Computed values

MnCdAl2 intermetallic (I4/mmm) by HSE06 => net moment 0.00 μB/atom
Fe3NiS6 (R-3) by r²SCAN => net moment 0.42 μB/atom
MnB2GeO6 (R-3), moments aligned ferromagnetically by optB88-vdW => net moment 0.50 μB/atom
MnFe3 intermetallic (P4/mmm) by PBEsol => net moment 1.79 μB/atom
Co2Cu3Fe3 intermetallic (Pm) by PBEsol => net moment 1.33 μB/atom
manganese tin tantalum oxide (MnSn2TaO8) (Immm) by r2SCAN-L => net moment 0.33 μB/atom
Co2Ru2Ni3 intermetallic (R3m) by PBEsol (remark: doubtful) => net moment 0.62 μB/atom
calcium chromium sulfide (CaCrS2) (P4/nmm) by PBEsol => net moment 0.91 μB/atom
calcium iridium gallium oxide (Ca2IrGaO6) (C2/m) by WC => net moment 0.17 μB/atom
HfFe5 intermetallic (F-43m), -1% biaxial strain parallel to (001) by HSE06 => net moment 2.03 μB/atom
tantalum niobium chromium nitride (TaNb2CrN4) (R3m) by r²SCAN => net moment 0.32 μB/atom
niobium vanadium oxide (Nb3VO8) (Pmmm), uniaxial strain ∥ [100]: -2.4%, transverse dimensions constant by r²SCAN => net moment 0.24 μB/atom